First-principles data

Task: estimate the PBEsol on HSE06 geometries result for Mo at the Ti position in tetragonal TiSrO₃ (I4/mcm) (charge +1, spin 1/2, about C1 symmetry) (remark: some of the distortion may be the host's own).
Answer: combined contribution of all molybdenum atoms to the net spin magnetisation 0.47 electrons, combined contribution of all oxygen atoms to the net spin magnetisation 0.19 electrons, combined contribution of all strontium atoms to the net spin magnetisation 0.02 electrons and combined contribution of all titanium atoms to the net spin magnetisation 0.33 electrons